DFT results

DFT-PBEsol predicts that the (110) face of half-Heusler LiCdAs (film 4.5 angstroms in thickness) (remark: doubtful: it includes the strain energy of another functional's geometry) has a surface energy of 0.60 J/m2.
DFT-PBEsol gives the (110) surface of zinc-blende AlAs (space group F-43m) (14.1 Å film) a surface energy of 0.81 J/m2.
r2SCAN+D3(BJ)-ATM predicts that the (110) face of thorite (ThSiO4) (film 10.1 angstroms in thickness) has a surface energy of 1.38 J/m2.
DFT-PBEsol gives the (11-20) face of PtNiTe2 (space group R3m, no. 160) (film 7.8 angstroms in thickness) a surface energy of 0.81 J/m2.
PBEsol+D3 predicts that the (110) face of rocksalt BaSe (space group Fm-3m, no. 225) (film 6.9 angstroms in thickness) (remark: doubtful: it includes the strain energy of another functional's geometry) has a surface energy of 0.82 J/m2.
DFT-PBE predicts that the (11-20) face of Fe5Ni (space group R-3m, no. 166) (film 5.8 angstroms in thickness) has a surface energy of 1.40 J/m2.
DFT-PBE gives the (010) face of ordered Hf0.5Ti0.5N (space group Pmmn, no. 59) (film 8.8 angstroms in thickness) (remark: doubtful: it includes the strain energy of another functional's geometry) a surface energy of 1.30 J/m2.
MACE-MPA-0 (machine-learned potential) gives the (10-10) face of PdNi (space group P-3m1, no. 164) (film 6.9 angstroms in thickness) a surface energy of 1.46 J/m2.
DFT (LDA) gives the (010) face of ZnGeN2 (space group P21/c, no. 14) (film 9.6 angstroms in thickness) (remark: doubtful: it includes the strain energy of another functional's geometry) a surface energy of 1.55 J/m2.
DFT-PBEsol predicts that the (010) face of GeCSi6 (space group Cm, no. 8) (film 5.5 angstroms in thickness) (remark: doubtful: the cells may differ in a second way, such as a distortion that only some of them made, so their differences needn't come from the stated change) has a surface energy of 1.25 J/m2.
PET-OMat-S (machine-learned potential) predicts that the (001) face of Mo2C (space group Pbcn, no. 60) (film 10.4 angstroms in thickness) has a surface energy of 2.92 J/m2.
DFT-PBE gives the (100) face of Sc3In2AlN6 (space group C2/m, no. 12) (film 20.3 angstroms in thickness) a surface energy of 0.74 J/m2.
RPBE gives the (100) surface of CdZn4SSe4 (space group Imm2) (8.0 Å film) (remark: doubtful: it includes the strain energy of another functional's geometry) a surface energy of 0.27 J/m2.
DFT-PBE predicts that the (101) surface of ZnIn2 (space group I4/mcm) (6.6 Å film) has a surface energy of 0.44 J/m2.
rVV10 gives the (001) face of Ti2NbN3 (space group I4/mmm, no. 139) (film 12.8 angstroms in thickness) (remark: doubtful: it includes the strain energy of another functional's geometry) a surface energy of 1.64 J/m2.
SevenNet-0 (machine-learned potential) gives the (010) face of TaNbAsP (space group Imm2, no. 44) (film 3.4 angstroms in thickness) a surface energy of 1.54 J/m2.
DFT (r2SCAN) predicts that the (001) face of Ta2TiC3 (space group Immm, no. 71) (film 9.3 angstroms in thickness) has a surface energy of 3.85 J/m2.
DFT-PBE gives the (110) face of gamma''-FeN (film 6.0 angstroms in thickness) a surface energy of 1.37 J/m2.
Experimentally, Si3N4 (phase not stated) has a mean surface energy of 1.8 J/m² (clean powder). DFT-PBE predicts that the (0001) surface of β-Si3N4 (space group P63/m) (5.9 Å film) has a surface energy of 2.54 J/m2.
EAM (force field) gives the (010) face of TiW (space group Cmmm, no. 65) (film 6.8 angstroms in thickness) a surface energy of 1.93 J/m2.
DFT-PBEsol predicts that the (100) surface of TiPtSiGe (space group Pmn21) (7.2 Å film) (remark: doubtful: it includes the strain energy of another functional's geometry) has a surface energy of 1.74 J/m2.
EAM (force field) predicts that the (100) face of PdNi4 (space group C2/m, no. 12) (film 10.8 angstroms in thickness) has a surface energy of 1.81 J/m2.
DFT (r2SCAN) gives the (10-11) face of rhombohedral Ni3S2 (film 4.1 angstroms in thickness) (remark: doubtful: it includes the strain energy of another functional's geometry) a surface energy of 0.89 J/m2.
PET-MAD-S 1.6 (machine-learned potential) predicts that the (11-20) surface of InAl2P2As (space group P3m1) (6.0 Å film) has a surface energy of 0.87 J/m2.
DFT-PBE predicts that the (110) face of cubic CdTe (space group F-43m, no. 216) (film 9.2 angstroms in thickness) (remark: doubtful: it includes the strain energy of another functional's geometry) has a surface energy of 0.18 J/m2.
DFT-PBE gives the (100) face of rutile HfO2 (space group P42/mnm, no. 136) (film 4.9 angstroms in thickness) a surface energy of 1.15 J/m2.
PBE+D3(BJ) gives the (001) face of B1 LiCl (film 12.7 angstroms in thickness) a surface energy of 0.40 J/m2.
BLYP gives the (001) face of FeSi-type ZrSb (film 5.6 angstroms in thickness) (remark: doubtful: it includes the strain energy of another functional's geometry) a surface energy of -0.10 J/m2.
DFT (r2SCAN) predicts that the (100) face of Fe6AlAsN2 (space group I-42m, no. 121) (film 5.2 angstroms in thickness) (remark: doubtful: it includes the strain energy of another functional's geometry) has a surface energy of 1.34 J/m2.
DFT (LDA) predicts that the (10-10) face of ε-TaN (space group P-62m, no. 189) (film 16.3 angstroms in thickness) has a surface energy of 3.16 J/m2.
rigid-ion Morse (force field) gives the (100) surface of bridgmanite (MgSiO3) (space group Pnma) (7.4 Å film) a surface energy of 1.85 J/m2.
DFT-PBEsol predicts that the (001) face of Ti3CN2 (space group I4/mmm, no. 139) (film 6.4 angstroms in thickness) has a surface energy of 1.37 J/m2.